DFT results

| Formula | Symmetry | System | Theory | Remark | γ_surf [J m⁻²] |
|---|---|---|---|---|---|
| NpFe2Ge2 | I4/mmm | (100) surface, 4.0 Å film | TM | doubtful: it includes the strain energy of another functional's geometry | 1.66 |
| MoPt2Cu | P4/mmm | (1 1 0)-oriented surface, 3.9 Å film | HSE06 | doubtful: it includes the strain energy of another functional's geometry | 2.31 |